Q: What does r2SCAN+rVV10 give for trigonal TlGeTeO6 (P312, no. 149)?
A: The net spin moment is 0.00 μ_B/atom.